First-principles data

Compound & System & Theory & Remark & Result \\
\hline
Ti on a Si site at the Σ5 (210)[001] symmetric tilt grain boundary of CaF2-type NiSi$_{2}$ & one solute atom per 1.30 nm² & RPBE & not checked against measurements; the solute relaxes over 1 Å off that site & solute segregation energy to the energetically preferred site from a substitutional site in bulk NiSi$_{2}$ (negative if bound) -0.73 eV \\
B substituting for Si at the metastable form of the coincidence interface of Si-terminated NiSi2(111) with N-terminated TiN(111) & substituting on the most compressed Si site, one solute atom per 0.88 nm², matched at 7:12 surface cells, rotated by 10.9°, TiN strained by -2.8% and -2.8% & r²SCAN & not checked against measurements; an idealized interface, with no sites tried inside the TiN; the clean interface may be only metastable & energy change on moving the solute from a substitutional site in bulk NiSi$_{2}$ to the segregation site -0.70 eV \\
Cl substituting for Si at the coincidence interface of Si-terminated NiSi2(111) with Ta-terminated WC-type TaN(0001) & substituting for Si 0.6 Å from the interface plane, one solute atom per 0.88 nm², matched at 7:12 surface cells, rotated by 10.9°, TaN strained by -1% and -1% & r²SCAN & not checked against measurements; an idealized interface, with no sites tried inside the TaN & energy change on moving the solute from a substitutional site in bulk NiSi$_{2}$ to the segregation site -1.11 eV \\
P_Si at the coincidence-site-lattice interface between Si-terminated NiSi$_{2}$(111) and O-terminated α-quartz SiO$_{2}$(0001) & one solute atom per 0.88 nm², matched at 7:4 surface cells, rotated by 19.1°, SiO2 strained by 2.4% and 2.4% & PBEsol & not checked against measurements; an idealized interface, with no sites tried inside the SiO2; the partner has distorted & solute segregation energy to the energetically preferred site from a substitutional site in bulk NiSi$_{2}$ (negative if bound) -0.90 eV \\